tetragonal Ag3Al4Au (space group I4mm) by optB88-vdW (remark: doubtful: it includes the strain energy of another functional's geometry) -> excess enthalpy over a mechanical mixture of P4/nmm AuAl and P4/nmm AgAl 8.691 meV atom⁻¹